| compound | symmetry | case | theory | remark | result | observed |
|---|---|---|---|---|---|---|
| Zr interstitial in a-TiN | - | initially placed in the largest voids and relaxed, averaged over sites | r2SCAN meta-GGA | a learned potential made the glass | Bader charge of Zr (at the easiest hop's saddle) 1.75 e; Bader volume of Zr (at the easiest hop's saddle) 13.4 Å³; magnetic moment of Zr (at the easiest hop's saddle) 0.0 μB; distance from Zr to its nearest atom (at the easiest hop's saddle) 2.11 Å | - |
| bare (0001)-oriented ruthenium surface | - | F atom (bonded to S; one of 2 alike) of intact adsorbed SF4, surface concentration Γ = 0.99 nm⁻² | RPBE ΔSCF on r2SCAN+rVV10 geometries | not checked against measurements; at best metastable, as a reacted form is lower | core-level F 1s binding-energy shift (relative to F bonded to S in gaseous SF4, 1.56 Å from its heavy neighbour, after adding the adsorbate-free surface's work function) -5.51 eV | - |
| wurtzite Al₀.₆₇Sc₀.₃₃N(0001) film sandwiched between two Pt(111) electrodes under short-circuit boundary conditions | - | 8 cation planes thick, ordered alloy with zigzag chains of the rarer cation, fcc Pt strained to fit the film, abrupt single-domain model, with 2/3 N added for each outermost cation at its top interface, polarized away from the top interface | TASK on r2SCAN+rVV10 geometries | not checked against measurements; an electrode reconstructed | shift of the top interface's electron barrier from the stoichiometric interface's 0.48 eV | - |
| amorphous InGaZnO4 of low density (5.24 g/cm³) | - | O atom (bonded to 2 In and 1 Ga; to 2 In, 1 Ga and 1 Zn without the defect; 3.30 Å from the defect) at an O vacancy holding one H (charge -1; as H on metal; the missing O was bonded to 2 In and 1 Ga; nearest metals In at 1.6 Å, In at 2.0 Å, In at 2.9 Å, In at 3.5 Å and Ga at 3.5 Å) | r2SCAN meta-GGA | not checked against measurements; a learned potential made the glass; metals trap two of the electrons, and in HSE06 such forms are almost never as stable as charge +1; without the cell's charged background, about 0.2 eV higher per unit of positive charge; with the core hole its sign may differ | initial-state O 1s binding-energy shift (relative to its element's mean in the defect-free film) -0.14 eV; initial-state O 1s binding-energy shift (relative to the same atom without the defect) 0.12 eV | - |
| gaseous TiCl4(OH2) | - | name: aquatetrachlorotitanium | B2GP-PLYP-D3(BJ)//ωB97X-D3(BJ) | not checked against measurements | vertical ionization energy 11.03 eV; adiabatic ionization energy 10.02 eV; vertical electron affinity 2.03 eV; adiabatic electron affinity 2.64 eV; anion vertical detachment energy 3.12 eV | - |
| thermal ALD of TaSi₂ on Si-terminated TaSi₂(10-12) using TaBr₅, SiHCl₃ and H₂ in sequence | - | doses: 10 Pa for 2 s then 100 Pa for 10 s then 100 Pa for 10 s, with 5 s purges | a mean-field microkinetic model on optB88-vdW//rev-vdW-DF2 (worse than guessing on published processes) | this model missed its lab check; some by-products' volatility is assumed; saturation is unsure, as dense layers rebuild the surface; etching; that may be false, as this functional puts deposition too far uphill | net Si growth per cycle (300 °C) -0.72 atoms/nm²; net Ta growth per cycle (300 °C) -0.36 atoms/nm² | - |
| Cu | Fm-3m, no. 225 | (430) face, unreconstructed (110) vicinal | RPBE on rescaled PBEsol geometries | not checked against measurements | surface energy 1.34 J/m² | Cu (Fm-3m): mean surface energy 1.65 J/m² |
| OH-terminated amorphous Al₂O₃ (7.2 OH nm⁻²) | - | bis(ethylbenzene)molybdenum adsorbed on a full inhibitor layer of (dimethylamino)trimethylsilane (bound by SiMe3(NMe2) + H* → SiC3H9* + C2H7N; 2.7 per nm²), simulation cell cross-section 1.11 nm² | transition-state theory on r2SCAN+rVV10 | not checked against measurements; crowded by its periodic images; one patch of a glass that a learned potential made; the slab has a lower form; with estimated vibrations | Arrhenius activation energy of molecular desorption (250 °C) 0.72 eV; log10 of the prefactor of molecular desorption in s⁻¹ (250 °C) 18.4; log10 of the rate constant of molecular desorption in s⁻¹ (150 °C) 9.8; log10 of the rate constant of molecular desorption in s⁻¹ (250 °C) 11.5; log10 of the rate constant of molecular desorption in s⁻¹ (350 °C) 12.6 | - |
| elementary step C₂H₄* + * → CH₂CH* + H* on Mo(110) | - | - | r2SCAN+rVV10//rev-vdW-DF2 | the same calculation in rev-vdW-DF2 missed its lab check | activation barrier from the adsorbed reactant 0.47 eV; energy of the transition state relative to the gas-phase reactant -1.57 eV | - |
| gas-phase dissociative electron attachment e⁻ + n-C6H14 → CH3CHCH2CH2CH2CH3⁻ + H | - | parent molecule: hexane | ωB97M-V//ωB97X-D3(BJ) | not checked against measurements | thermochemical threshold energy at 0 K 4.28 eV | - |
| non-crystalline In–Ga–Zn oxide with [In]:[Ga]:[Zn] = 1:4:1 | - | O atom (bonded to 1 In, 1 Ga and 2 Zn; 3.36 Å from the defect) at an O vacancy holding one H (charge -1; as H on metal; the missing O was bonded to 3 Ga; nearest metals Ga at 1.5 Å, Ga at 1.6 Å, Ga at 2.1 Å, Ga at 2.7 Å and Ga at 3.4 Å) | HSE06 on r2SCAN geometries | such values missed their lab check; a learned potential made the glass; metals trap two of the electrons, and in HSE06 such forms are almost never as stable as charge +1 | quadrupole coupling C_Q of ¹⁷O -2.06 MHz | - |
| TiCl₄ on an unpassivated Ge(100) wafer surface, p(2×2) with buckled dimers | - | undissociated, 0.78 molecules/nm² | r2SCAN+rVV10 | - | shortest bond from adsorbate Ti to surface Ge 2.60 Å; shortest bond from adsorbate Cl to surface Ge 2.44 Å; largest change in Ti-Cl bond length on adsorption 0.251 Å | - |
| P21/c ZrO₂ with 12.5% of the cations replaced by La, charge-balanced by O vacancies at 3.12% site concentration | - | relaxed lattice parameters and positions (zero stress), one Zr₂₈La₄O₆₂ SQS, no configurational averaging | r2SCAN meta-GGA | not checked against measurements | mean optical permittivity 4.75 | - |
| α-cristobalite SiO₂(101) surface with 4.9 single silanol groups per nm² | - | C atom (in C6H18HfN3; bonded to 2 H, N and C; one of 2 alike) of the adsorbed product of the step O-Hf(NEtMe)3* + NH3 → O-Hf(NH2)(NEtMe)2* + HNEtMe (earlier: Hf(NEtMe)4 binds at O-H and loses NEtMe as HNEtMe), surface concentration Γ = 0.61 nm⁻² | r2SCAN+rVV10 | the product may have lower forms | bond length C-H 1.10 Å; bond length C-N 1.46 Å; bond length C-C 1.53 Å; height above the adsorbate-free surface's top heavy atom 2.1 Å | - |
| c-Si | - | interstitial Ta (Taᵢ), charge +2, spin 3/2, about Td symmetry, nucleus: Ta with 10 Si at 2.49 to 2.79 Å, part of the defect and with the most spin | HSE06 hybrid DFT | transition-metal guests' couplings missed their lab check; sensitive to the k-mesh; the orbital term is left out, and may be large; the isotropic part lacks core polarization; in a test radical the isotropic part was over 25% off the all-electron value | axial ¹⁸¹Ta hyperfine coupling b (A∥ = a + 2b) 0.00 MHz | - |
| ZrPtGa | P-62m | r2SCAN structure | r2SCAN + Boltzmann transport with a constant mean free path | this method missed its lab check; so anisotropic that a polycrystal's value can lie far from the mean; numerically unsure, as it hardly conducts in one direction | apparent carrier density from the size of the mean Hall coefficient at 295 K 0.979 ×10²² cm⁻³ | - |